rev-vdW-DF2 gives atomic Ni adsorbed on Al/Ni-terminated NiAl(110) precovered with 7.5 AlCl per nm² (cell cross-section 0.94 nm^2) a minimum bond length from adsorbed-species nickel to surface aluminum of 2.41 Å and a shortest Ni_ads–Ni_surf distance of 2.68 Å.